{"formula": "BaFeON", "sg": "P21, monoclinic", "xc": "r²SCAN", "area of the smallest cell lattice-matched to iron (001) to within 2% [Å²]": 131, "strain ε at the optimal simple lattice match with Fe(001) [%]": 6.0}